Relaxed structures from a DFT study of interstitial Be at the Lomer edge dislocation in Si (Fd-3m)

They can include metastable forms and reference structures, such as a clean host or a free molecule. Learned potentials proposed many of the starting structures, and made any amorphous part.

The defect in the dipole's cell (BeSi560), relaxed in r2SCAN:
561
Lattice="19.118 -19.3038 -1.9265 19.1181 19.3038 1.9234 0 0 15.3992" pbc="T T T"
Si 19.196 -17.249 -0.001
Si 21.214 -15.867 -0.002
Si 17.386 -15.842 -0.002
Si 15.894 -11.678 -0.001
Si 19.627 -11.74 -0.002
Si 23.47 -11.735 -0.002
Si 12.122 -11.56 -0.003
Si 25.451 -10.374 -0.002
Si 14.047 -10.295 -0.002
Si 17.784 -10.317 -0.001
Si 21.552 -10.348 -0.002
Si 8.276 -6.471 0
Si 12.117 -6.473 -0.001
Si 15.833 -6.306 -0.002
Si 19.542 -6.186 -0.006
Si 23.407 -6.173 -0.002
Si 27.373 -6.058 0.007
Si 31.281 -6.04 -0.002
Si 10.197 -5.238 -0.001
Si 6.493 -5.022 0
Si 13.902 -5.023 -0.001
Si 17.587 -4.811 -0.003
Si 21.414 -4.799 -0.007
Si 25.321 -4.779 0.009
Si 33.339 -4.739 -0.002
Si 29.324 -4.583 0
Si 9.006 -1.244 -0.001
Si 11.388 -1.244 0
Si 5.412 -0.765 0
Si 14.98 -0.761 -0.001
Si 1.54 -0.708 0
Si 18.842 -0.69 0.003
Si 35.904 -0.666 -0.003
Si 22.661 -0.63 0.021
Si 26.699 -0.584 0.021
Si 31.963 -0.549 -0.002
Si 18.848 -18.592 1.924
Si 17.577 -14.486 1.923
Si 21.393 -14.497 1.923
Si 19.53 -13.107 1.923
Si 23.395 -13.137 1.923
Si 15.825 -12.991 1.924
Si 10.191 -9.018 1.924
Si 14.05 -9.009 1.923
Si 17.788 -8.978 1.922
Si 21.554 -8.957 1.923
Si 25.454 -8.939 1.924
Si 29.32 -8.937 1.927
Si 12.124 -7.75 1.924
Si 8.263 -7.747 1.925
Si 15.895 -7.621 1.922
Si 19.635 -7.555 1.921
Si 23.474 -7.574 1.924
Si 27.387 -7.498 1.93
Si 10.198 -3.992 1.924
Si 6.586 -3.72 1.924
Si 13.811 -3.721 1.924
Si 17.4 -3.454 1.922
Si 21.233 -3.425 1.914
Si 25.194 -3.366 1.921
Si 33.465 -3.341 1.923
Si 29.33 -3.131 1.931
Si 8.509 -2.477 1.924
Si 11.887 -2.477 1.924
Si 4.989 -2.098 1.925
Si 15.408 -2.096 1.923
Si 19.209 -2.043 1.92
Si 23.096 -2.027 1.913
Si 35.57 -2.019 1.922
Si 27.09 -1.922 1.94
Si 31.57 -1.897 1.924
Si 7.939 1.894 1.924
Si 12.449 1.896 1.925
Si 3.937 2.021 1.925
Si 16.447 2.029 1.925
Si 20.28 2.075 1.937
Si 24.064 2.093 1.902
Si 34.517 2.1 1.922
Si 27.616 2.467 1.921
Si 30.997 2.479 1.923
Si 10.194 3.109 1.925
Si 6.043 3.341 1.924
Si 14.341 3.346 1.925
Si 18.274 3.461 1.93
Si 22.088 3.482 1.917
Si 25.684 3.701 1.913
Si 32.92 3.724 1.923
Si 29.301 3.987 1.921
Si 8.259 7.479 1.925
Si 12.131 7.481 1.926
Si 16.033 7.576 1.926
Si 19.863 7.584 1.935
Si 23.611 7.627 1.923
Si 27.373 7.74 1.92
Si 10.196 8.922 1.926
Si 14.055 8.937 1.926
Si 17.944 8.972 1.93
Si 21.721 8.989 1.924
Si 25.455 9.012 1.923
Si 29.306 9.006 1.921
Si 23.683 12.996 1.923
Si 16.112 13.14 1.925
Si 19.977 13.112 1.924
Si 18.113 14.5 1.924
Si 21.93 14.49 1.924
Si 19.197 -17.249 3.848
Si 21.214 -15.867 3.848
Si 17.388 -15.842 3.848
Si 15.895 -11.676 3.848
Si 19.627 -11.74 3.848
Si 23.469 -11.735 3.848
Si 12.123 -11.558 3.849
Si 25.451 -10.374 3.848
Si 14.048 -10.293 3.848
Si 17.786 -10.314 3.848
Si 21.551 -10.347 3.848
Si 8.276 -6.471 3.849
Si 12.116 -6.474 3.848
Si 15.83 -6.308 3.848
Si 19.539 -6.186 3.844
Si 23.402 -6.17 3.848
Si 10.197 -5.238 3.849
Si 6.493 -5.021 3.849
Si 13.9 -5.024 3.848
Si 17.584 -4.812 3.847
Si 21.408 -4.799 3.844
Si 33.336 -4.737 3.849
Si 9.006 -1.244 3.849
Si 11.388 -1.244 3.849
Si 5.412 -0.765 3.85
Si 14.981 -0.763 3.848
Si 1.54 -0.708 3.85
Si 18.852 -0.705 3.847
Si 22.724 -0.666 3.839
Si 35.903 -0.665 3.847
Si 26.667 -0.552 3.845
Si 31.96 -0.544 3.848
Si 7.547 0.544 3.849
Si 12.845 0.545 3.849
Si 3.604 0.668 3.85
Si 16.787 0.672 3.847
Si 20.659 0.716 3.846
Si 24.53 0.762 3.835
Si 34.094 0.767 3.847
Si 28.12 1.24 3.848
Si 30.502 1.244 3.848
Si 10.194 4.57 3.849
Si 6.169 4.739 3.849
Si 21.918 4.826 3.85
Si 25.596 5.01 3.841
Si 33.014 5.025 3.847
Si 29.307 5.234 3.846
Si 8.232 6.032 3.85
Si 12.156 6.034 3.85
Si 23.676 6.311 3.847
Si 27.381 6.461 3.844
Si 31.228 6.47 3.846
Si 21.724 10.324 3.849
Si 25.457 10.295 3.849
Si 14.057 10.372 3.85
Si 19.879 11.745 3.849
Si 23.614 11.684 3.848
Si 22.119 15.846 3.849
Si 18.293 15.87 3.849
Si 20.31 17.252 3.848
Si 27.359 -6.046 3.851
Si 31.281 -6.043 3.852
Si 25.299 -4.752 3.851
Si 29.323 -4.586 3.854
Si 14.217 4.742 3.85
Si 18.101 4.822 3.855
Si 16.103 6.177 3.853
Si 19.966 6.207 3.852
Si 17.95 10.359 3.853
Si 16.033 11.742 3.852
Si 12.133 11.818 3.85
Si 18.848 -18.592 5.773
Si 17.576 -14.485 5.773
Si 21.393 -14.497 5.773
Si 19.529 -13.107 5.773
Si 23.395 -13.138 5.772
Si 15.825 -12.99 5.774
Si 10.191 -9.018 5.774
Si 14.05 -9.009 5.774
Si 17.788 -8.976 5.773
Si 21.553 -8.955 5.773
Si 25.453 -8.939 5.773
Si 29.317 -8.934 5.772
Si 12.124 -7.75 5.774
Si 8.263 -7.747 5.774
Si 15.895 -7.62 5.774
Si 19.635 -7.553 5.773
Si 23.473 -7.572 5.773
Si 27.382 -7.493 5.772
Si 10.197 -3.992 5.774
Si 6.586 -3.72 5.774
Si 13.809 -3.722 5.773
Si 17.394 -3.457 5.773
Si 21.221 -3.434 5.773
Si 25.169 -3.349 5.773
Si 33.463 -3.34 5.773
Si 29.316 -3.117 5.772
Si 8.508 -2.477 5.774
Si 11.886 -2.478 5.774
Si 4.988 -2.098 5.775
Si 15.405 -2.097 5.773
Si 19.203 -2.049 5.773
Si 23.063 -2.022 5.773
Si 35.569 -2.019 5.772
Si 27.059 -1.898 5.773
Si 31.567 -1.895 5.773
Si 7.94 1.894 5.774
Si 12.451 1.895 5.774
Si 3.937 2.021 5.774
Si 16.452 2.024 5.773
Si 20.307 2.057 5.773
Si 24.098 2.097 5.773
Si 34.518 2.101 5.772
Si 27.619 2.474 5.772
Si 30.999 2.478 5.773
Si 10.195 3.109 5.774
Si 6.044 3.341 5.774
Si 14.345 3.344 5.774
Si 18.289 3.444 5.773
Si 22.112 3.466 5.773
Si 25.696 3.717 5.773
Si 32.921 3.724 5.772
Si 29.307 3.99 5.773
Si 8.259 7.479 5.775
Si 12.133 7.48 5.775
Si 16.031 7.58 5.773
Si 19.872 7.574 5.773
Si 23.611 7.623 5.773
Si 27.372 7.735 5.773
Si 10.199 8.919 5.776
Si 14.054 8.938 5.774
Si 17.949 8.966 5.774
Si 21.723 8.987 5.773
Si 25.455 9.009 5.773
Si 29.305 9.004 5.772
Si 23.683 12.997 5.773
Si 16.109 13.144 5.774
Si 19.977 13.113 5.774
Si 18.113 14.5 5.774
Si 21.93 14.49 5.773
Si 19.196 -17.249 7.698
Si 21.214 -15.867 7.698
Si 17.386 -15.842 7.698
Si 15.895 -11.676 7.699
Si 19.627 -11.74 7.698
Si 23.469 -11.735 7.697
Si 12.122 -11.559 7.701
Si 25.451 -10.374 7.697
Si 14.047 -10.294 7.7
Si 17.786 -10.314 7.699
Si 21.551 -10.347 7.697
Si 8.275 -6.472 7.699
Si 12.116 -6.473 7.698
Si 15.831 -6.307 7.699
Si 19.54 -6.186 7.701
Si 23.402 -6.17 7.697
Si 27.36 -6.046 7.694
Si 31.281 -6.042 7.693
Si 10.196 -5.238 7.699
Si 6.493 -5.022 7.699
Si 13.9 -5.023 7.699
Si 17.584 -4.812 7.699
Si 21.408 -4.799 7.702
Si 25.3 -4.752 7.694
Si 33.337 -4.739 7.696
Si 29.323 -4.585 7.692
Si 9.006 -1.244 7.699
Si 11.388 -1.244 7.699
Si 5.412 -0.765 7.699
Si 14.981 -0.763 7.698
Si 1.54 -0.708 7.699
Si 18.852 -0.705 7.699
Si 22.723 -0.666 7.708
Si 35.903 -0.665 7.697
Si 26.666 -0.552 7.7
Si 31.96 -0.544 7.697
Si 7.547 0.544 7.699
Si 12.845 0.545 7.699
Si 3.604 0.668 7.699
Si 16.787 0.672 7.699
Si 20.659 0.716 7.7
Si 24.53 0.762 7.711
Si 34.095 0.767 7.696
Si 28.12 1.24 7.696
Si 30.502 1.244 7.698
Si 10.195 4.57 7.699
Si 6.169 4.739 7.699
Si 14.218 4.741 7.698
Si 18.1 4.822 7.692
Si 21.918 4.826 7.696
Si 25.596 5.01 7.705
Si 33.015 5.026 7.697
Si 29.307 5.235 7.699
Si 8.232 6.032 7.699
Si 12.157 6.032 7.698
Si 16.103 6.177 7.695
Si 19.966 6.206 7.695
Si 23.677 6.311 7.699
Si 27.381 6.462 7.702
Si 31.228 6.471 7.698
Si 21.724 10.324 7.697
Si 25.458 10.295 7.697
Si 14.059 10.368 7.699
Si 17.95 10.359 7.695
Si 16.033 11.741 7.697
Si 19.879 11.745 7.698
Si 23.614 11.684 7.697
Si 12.136 11.813 7.699
Si 22.119 15.846 7.698
Si 18.292 15.871 7.698
Si 20.309 17.252 7.698
Si 18.848 -18.593 9.623
Si 17.575 -14.486 9.623
Si 21.393 -14.497 9.623
Si 19.529 -13.108 9.623
Si 23.395 -13.138 9.622
Si 15.824 -12.99 9.623
Si 10.192 -9.014 9.624
Si 14.051 -9.008 9.624
Si 17.788 -8.978 9.625
Si 21.554 -8.957 9.622
Si 25.454 -8.939 9.621
Si 29.32 -8.938 9.618
Si 8.263 -7.746 9.624
Si 12.125 -7.748 9.624
Si 15.896 -7.62 9.625
Si 19.635 -7.555 9.625
Si 23.474 -7.574 9.621
Si 27.388 -7.498 9.615
Si 10.198 -3.992 9.624
Si 6.586 -3.721 9.624
Si 13.811 -3.72 9.624
Si 17.4 -3.454 9.624
Si 21.233 -3.424 9.631
Si 25.194 -3.366 9.624
Si 33.466 -3.342 9.621
Si 29.33 -3.131 9.614
Si 8.509 -2.477 9.623
Si 11.887 -2.477 9.624
Si 4.988 -2.098 9.624
Si 15.408 -2.095 9.624
Si 19.209 -2.042 9.626
Si 23.096 -2.027 9.633
Si 35.57 -2.019 9.621
Si 27.09 -1.921 9.606
Si 31.571 -1.898 9.62
Si 7.939 1.894 9.624
Si 12.449 1.896 9.623
Si 3.937 2.021 9.624
Si 16.447 2.029 9.622
Si 20.28 2.076 9.608
Si 24.064 2.093 9.644
Si 34.517 2.1 9.621
Si 27.615 2.467 9.623
Si 30.997 2.479 9.622
Si 10.194 3.109 9.623
Si 6.043 3.341 9.624
Si 14.342 3.345 9.623
Si 18.274 3.461 9.617
Si 22.088 3.482 9.629
Si 25.684 3.701 9.632
Si 32.92 3.724 9.622
Si 29.301 3.987 9.624
Si 8.259 7.479 9.623
Si 12.132 7.48 9.622
Si 16.033 7.575 9.623
Si 19.863 7.584 9.612
Si 23.612 7.627 9.622
Si 27.373 7.74 9.625
Si 10.198 8.919 9.621
Si 14.056 8.935 9.623
Si 17.944 8.972 9.617
Si 21.721 8.989 9.622
Si 25.455 9.012 9.622
Si 29.306 9.006 9.624
Si 23.682 12.996 9.622
Si 16.111 13.141 9.623
Si 19.977 13.112 9.623
Si 18.113 14.5 9.623
Si 21.929 14.49 9.623
Si 19.195 -17.249 11.548
Si 21.213 -15.867 11.547
Si 17.385 -15.842 11.547
Si 15.893 -11.678 11.548
Si 19.627 -11.74 11.548
Si 23.469 -11.735 11.547
Si 12.122 -11.558 11.548
Si 25.451 -10.374 11.547
Si 14.047 -10.294 11.548
Si 17.784 -10.317 11.548
Si 21.552 -10.348 11.547
Si 8.276 -6.471 11.549
Si 12.118 -6.472 11.549
Si 15.833 -6.306 11.549
Si 23.407 -6.174 11.547
Si 27.373 -6.058 11.539
Si 31.282 -6.041 11.547
Si 10.197 -5.237 11.549
Si 6.493 -5.022 11.549
Si 13.902 -5.022 11.549
Si 17.587 -4.811 11.549
Si 25.32 -4.779 11.536
Si 33.339 -4.739 11.547
Si 29.324 -4.583 11.545
Si 9.006 -1.244 11.548
Si 11.388 -1.244 11.549
Si 5.412 -0.765 11.549
Si 14.98 -0.762 11.548
Si 1.54 -0.709 11.549
Si 18.841 -0.69 11.543
Si 35.904 -0.666 11.546
Si 22.661 -0.629 11.526
Si 26.698 -0.583 11.525
Si 31.963 -0.549 11.547
Si 7.547 0.544 11.549
Si 12.844 0.546 11.548
Si 3.604 0.668 11.549
Si 20.638 0.744 11.526
Si 24.603 0.726 11.545
Si 34.095 0.766 11.546
Si 28.132 1.224 11.537
Si 30.511 1.243 11.548
Si 10.193 4.57 11.548
Si 6.169 4.739 11.549
Si 14.213 4.743 11.548
Si 18.097 4.821 11.548
Si 21.885 4.867 11.53
Si 33.013 5.026 11.546
Si 29.301 5.231 11.55
Si 8.232 6.032 11.548
Si 12.154 6.035 11.547
Si 16.101 6.175 11.549
Si 19.944 6.229 11.535
Si 23.672 6.316 11.549
Si 31.224 6.468 11.549
Si 21.722 10.325 11.547
Si 25.456 10.296 11.547
Si 14.058 10.37 11.547
Si 17.952 10.356 11.547
Si 16.035 11.739 11.548
Si 19.878 11.746 11.547
Si 23.613 11.684 11.547
Si 12.134 11.817 11.547
Si 22.119 15.845 11.548
Si 18.293 15.87 11.548
Si 20.31 17.252 11.548
Si 19.542 -6.185 11.552
Si 21.414 -4.799 11.553
Si 16.782 0.68 11.55
Si 25.59 5.01 11.553
Si 27.378 6.462 11.551
Si 18.848 -18.592 13.473
Si 17.576 -14.486 13.472
Si 21.393 -14.497 13.472
Si 19.529 -13.108 13.472
Si 23.395 -13.138 13.472
Si 15.824 -12.991 13.474
Si 10.192 -9.014 13.473
Si 14.051 -9.009 13.473
Si 17.786 -8.98 13.473
Si 21.555 -8.957 13.472
Si 25.455 -8.94 13.472
Si 29.319 -8.936 13.472
Si 8.263 -7.746 13.474
Si 12.125 -7.748 13.473
Si 15.896 -7.621 13.473
Si 19.634 -7.559 13.472
Si 23.476 -7.575 13.472
Si 27.386 -7.494 13.472
Si 10.199 -3.991 13.474
Si 6.586 -3.721 13.474
Si 13.811 -3.719 13.474
Si 17.403 -3.451 13.473
Si 21.214 -3.412 13.472
Si 25.222 -3.42 13.473
Si 33.465 -3.343 13.472
Si 29.321 -3.124 13.472
Si 8.509 -2.477 13.473
Si 11.887 -2.477 13.474
Si 4.988 -2.098 13.474
Si 15.409 -2.095 13.473
Si 23.136 -2.096 13.473
Si 19.199 -2.019 13.473
Si 35.57 -2.02 13.472
Si 27.074 -1.917 13.472
Si 31.569 -1.899 13.472
Be 23.617 0.046 13.472
Si 7.939 1.894 13.474
Si 12.449 1.896 13.474
Si 3.937 2.021 13.474
Si 16.446 2.034 13.473
Si 20.296 2.069 13.473
Si 34.515 2.1 13.471
Si 23.995 2.186 13.472
Si 27.62 2.432 13.472
Si 30.997 2.482 13.472
Si 10.194 3.109 13.474
Si 6.043 3.341 13.473
Si 14.339 3.349 13.474
Si 18.284 3.452 13.473
Si 22.033 3.565 13.472
Si 25.708 3.691 13.473
Si 32.92 3.727 13.472
Si 29.289 3.978 13.472
Si 8.259 7.479 13.473
Si 12.131 7.481 13.473
Si 16.032 7.577 13.473
Si 19.866 7.579 13.473
Si 23.608 7.629 13.472
Si 27.373 7.743 13.472
Si 10.197 8.921 13.473
Si 14.054 8.938 13.473
Si 17.946 8.969 13.473
Si 21.718 8.991 13.473
Si 25.454 9.012 13.473
Si 29.307 9.008 13.472
Si 23.682 12.996 13.472
Si 16.112 13.14 13.473
Si 19.977 13.112 13.473
Si 18.113 14.5 13.473
Si 21.93 14.489 13.473
Si 7.547 0.544 15.399
Si 12.844 0.546 15.399
Si 3.604 0.668 15.399
Si 16.782 0.68 15.395
Si 20.639 0.743 15.418
Si 24.603 0.725 15.4
Si 34.095 0.766 15.396
Si 28.132 1.223 15.407
Si 30.511 1.243 15.396
Si 10.193 4.57 15.399
Si 6.169 4.739 15.398
Si 14.213 4.744 15.4
Si 18.097 4.821 15.399
Si 21.886 4.866 15.415
Si 25.591 5.01 15.392
Si 33.013 5.026 15.397
Si 29.302 5.231 15.394
Si 8.232 6.033 15.399
Si 12.153 6.035 15.4
Si 16.1 6.176 15.398
Si 19.944 6.229 15.411
Si 23.672 6.316 15.396
Si 27.378 6.462 15.394
Si 31.224 6.468 15.395
Si 21.723 10.325 15.398
Si 25.456 10.296 15.398
Si 14.059 10.369 15.399
Si 17.952 10.356 15.4
Si 16.035 11.74 15.399
Si 19.878 11.746 15.399
Si 23.613 11.684 15.398
Si 12.134 11.817 15.399
Si 22.119 15.845 15.398
Si 18.293 15.87 15.398
Si 20.31 17.252 15.398
